Q: What does RPBE on r2SCAN geometries give for one impact of a neutral 15 eV Ar atom on Si(100)-(2×1), with one Cl on each dimer atom (incident along the normal, aimed at a point 0.1 Å from the highest Si atom, on a line that passes 0.75 Å from Cl 1.9 Å above the top and 0.10 Å from Si at the top, slab at 0 K) (remark: not checked against measurements; one trajectory, not a mean)?
A: The lasting energy change (of the relaxed slab and whatever left it, at rest, over the untouched slab and the free projectile) is 4.78 eV.